Computed values

| Formula | Space group | System | Theory | Volume [A^3/atom] |
|---|---|---|---|---|
| Mo2ZrN3 | P-3m1 | +2% biaxial strain in the (0001) plane | PET-MAD-S 1.6 (machine-learned potential) | 11 |